According to DFT-r2SCAN, alpha-Mg2V2O7 has a gap slope with pressure of 13.7 meV/GPa, a calculated gap slope with log volume of -1.38 eV, a calculated least direct gap slope with log volume of -1.37 eV and a hydrostatic bulk modulus of 101 GPa.